Simulation summary

| Crystal | Space group | Case | measured | Functional | Remark | Result |
|---|---|---|---|---|---|---|
| YAl2N3 | P-3m1 | (10-10) surface, 13.4 Å film | - | DFT-PBE | - | specific surface energy 1.9 J/m^2 |
| SnSiO4 | P21/c | - | - | rigid-ion Morse (force field) | - | volume 10 Å³/atom |
| NbWSe4 | No. 187 | neutral Nb monovacancy, 24-atom cell | - | PBE+D3(BJ) | - | density of states within about 0.4 eV of the Fermi energy 0.279 states/eV per atom |
| Hf4CN3 | No. 12 | (010) surface, 6.5 Å film | - | DFT-PBE | - | density of states within about 0.2 eV of the Fermi energy 0.526 states/eV per atom |
| HfGeO4 | No. 65 | (100) surface, 6.5 Å film | - | HSE06@PBE | - | ionization potential 9.4 eV |
| Ti3WSi8 | No. 5 | neutral interstitial O, 36-atom cell | - | DFT-PBE | - | density of states within about 0.4 eV of the Fermi energy 0.377 states/eV per atom |
| Ag4BrClI2 | I4mm | sheet, 2 layers | - | rVV10 | doubtful | EA 5.2 eV |
| TiVFe2 | P4/mmm | (110) surface, 4.1 Å film | - | DFT-PBEsol | - | density of states within about 0.2 eV of the Fermi energy 1.156 states/eV per atom |
| bcc In | - | (001) surface, 9.5 Å film | In (tetragonal, In type, I4/mmm): work function = 4.08 eV | DFT-PBE | - | work function 3.8 eV |
| Ca4Se3O | No. 221 | - | - | DFT-PBEsol | - | formation energy per atom -2.0 eV per atom |
| Ti2SiGe | No. 187 | (010) surface, 3.5 Å film | - | DFT-r2SCAN | - | work function 4.5 eV |
| Mg3Al2O6 | R3m | Sb substituting for Mg (site 2 of 3), 1 in 12 | - | DFT-PBEsol | - | substitution energy 6.4 eV |
| HfSSe | P3m1 | sheet, 2 layers | - | vdW-DF-cx | doubtful | EA 5.0 eV |
| In3GaSe2S2 | P3m1 | neutral Se vacancy (site 2 of 2), 32-atom cell, from the pure elements | - | DFT (LDA) | doubtful: it includes the strain energy of another functional's geometry | defect formation energy 2.2 eV |
| KNiS2 | No. 15 | (001) surface, 7.6 Å film | - | DFT-PBE | - | density of states within about 0.2 eV of the Fermi energy 0.869 states/eV per atom |
| orthorhombic PtSi | Pnma | (001) surface, 11.8 Å film | - | MACE-MPA-0 (machine-learned potential) | - | specific surface energy 1.4 J/m^2 |